Al2CuO4 spinel / r²SCAN (remark: in its own antiferromagnetic order) / magnetization M 0.00 μB/atom